formula, functional, remark, result
an O vacancy holding one H in amorphous In-W-Zn oxide (In:W:Zn = 3:1:2), DD-PBE0, a learned potential made the glass; not checked against measurements, "reaction energy per H for filling the vacancy with H from H2(g), standard deviation over sites (q = 0 empty, q = +1 filled, E_F at CBM) 0.30 eV; reaction energy per H for filling the vacancy with H from H2(g), standard deviation over sites (q = +2 empty, q = +1 filled, E_F at CBM) 0.56 eV"
single H trapped at an O vacancy in amorphous In–W–O with an In:W cation ratio of 14:1, r²SCAN, a learned potential made the glass; not checked against measurements; only 6 of 12 sites gave a value, "reaction energy per H for filling the vacancy with H from H2(g), standard deviation over sites (q = +2 empty, q = +1 filled, E_F at CBM) 0.20 eV"